Crystal; System; Functional; Remark; Result
acid dissociation [Sn(C6H5N3)(H2O)3]²⁺ ⇌ [Sn(C6H5N3)(OH)(H2O)2]⁺ + H⁺ in water; ligand, in any protonation state: benzotriazole; PBE0-D3(BJ)/SMD//B3LYP-D4 with 12 explicit outer waters; "the same calculation in ωB97M-V/SMD missed its lab check; the method's mean absolute error on like measurements is 2.2 log units"; −log₁₀ Ka (T = 25 °C) 3.7
the aqueous equilibrium [Ba(C5H7O2)(H2O)7]⁺ + H2O ⇌ [Ba(C5H7O2)(OH)(H2O)7] + H⁺; ligand, in any protonation state: acetylacetonate; ωB97M-V/C-PCM//B3LYP-D4 with no outer waters and a literature proton hydration energy; the same calculation in ωB97M-V/SMD missed its lab check; −log₁₀ Ka (T = 25 °C) 13.9
the aqueous equilibrium [Au(CH2N5)(H2O)] ⇌ [Au(CH2N5)(OH)]⁻ + H⁺; ligand, in any protonation state: 5-aminotetrazolate; ωB97M-V/SMD//B3LYP-D4 with no outer waters and a literature proton hydration energy; "this method missed its lab check; the method's mean absolute error on like measurements is 4.1 log units"; "−log₁₀ Ka (T = 25 °C) 4.0; ΔG°_rxn(25 °C) 22.9 kJ mol⁻¹"
aqueous deprotonation reaction [Pt(CH3N5)(OH)(H2O)2]⁺ → [Pt(CH2N5)(OH)(H2O)2] + H⁺; ligand, in any protonation state: 5-aminotetrazolate; ωB97M-V/SMD//B3LYP-D4 with 12 explicit outer waters; "this method missed its lab check; the method's mean absolute error on like measurements is 1.6 log units"; "−log₁₀ Ka (T = 25 °C) 3.5; ΔG°_rxn(25 °C) 20.2 kJ mol⁻¹"
aqueous-phase deprotonation [Sc(C3H3O4)(H2O)5]²⁺ → [Sc(C3H2O4)(H2O)4]⁺ + H⁺ + H2O; ligand, in any protonation state: malonate; ωB97M-V/C-PCM//B3LYP-D4 with no outer waters and a literature proton hydration energy; the same calculation in ωB97M-V/SMD missed its lab check; −log₁₀ Ka (T = 25 °C) -4.5
aqueous-phase deprotonation step [Pb(C2O4)(H2O)2] → [Pb(C2O4)(OH)(H2O)]⁻ + H⁺; ligand, in any protonation state: oxalate; ωB97M-V/C-PCM//B3LYP-D4 with no outer waters and a literature proton hydration energy; the same calculation in ωB97M-V/SMD missed its lab check; −log₁₀ Ka (T = 25 °C) 6.4
the aqueous equilibrium [As(C2O4)(OH)] + H2O ⇌ [As(C2O4)(OH)2]⁻ + H⁺; ligand, in any protonation state: oxalate; ωB97M-V/C-PCM//B3LYP-D4 with no outer waters and a literature proton hydration energy; the same calculation in ωB97M-V/SMD missed its lab check; −log₁₀ Ka (T = 25 °C) -0.9
the aqueous equilibrium [Ba(C2O4)(H2O)8] ⇌ [Ba(C2O4)(OH)(H2O)6]⁻ + H2O + H⁺; ligand, in any protonation state: oxalate; ωB97M-V/C-PCM//B3LYP-D4 with no outer waters and a literature proton hydration energy; the same calculation in ωB97M-V/SMD missed its lab check; −log₁₀ Ka (T = 25 °C) 17.0
the aqueous equilibrium [Pb(H3SiO4)(H2O)3]⁺ ⇌ [Pb(H3SiO4)(OH)(H2O)2] + H⁺; ligand, in any protonation state: silicate; PBE0-D3(BJ)/SMD//B3LYP-D4 with 12 explicit outer waters; "the same calculation in ωB97M-V/SMD missed its lab check; the method's mean absolute error on like measurements is 2.2 log units"; −log₁₀ Ka (T = 25 °C) 6.3
aqueous-phase deprotonation step [Ru(C2O4)(H2O)4] → [Ru(C2O4)(OH)(H2O)3]⁻ + H⁺; ligand, in any protonation state: oxalate; ωB97M-V/SMD//B3LYP-D4 with no outer waters and a literature proton hydration energy; "this method missed its lab check; the method's mean absolute error on like measurements is 4.1 log units"; "−log₁₀ Ka (T = 25 °C) 11.3; ΔG°_rxn(25 °C) 64.7 kJ mol⁻¹"
H⁺ release from [Sn(C2H8NO)(OH)(H2O)3]²⁺ yielding [Sn(C2H7NO)(OH)(H2O)]⁺ + 2 H2O in water; ligand, in any protonation state: ethanolamine; ωB97M-V/C-PCM//B3LYP-D4 with no outer waters and a literature proton hydration energy; the same calculation in ωB97M-V/SMD missed its lab check; −log₁₀ Ka (T = 25 °C) -3.5
aqueous deprotonation reaction [Au(C3H4N2)(H2O)]⁺ → [Au(C3H4N2)(OH)] + H⁺; ligand, in any protonation state: pyrazole; r²SCAN-D4/SMD//B3LYP-D4 with 12 explicit outer waters; "the same calculation in ωB97M-V/SMD missed its lab check; the method's mean absolute error on like measurements is 2.6 log units"; −log₁₀ Ka (T = 25 °C) 4.0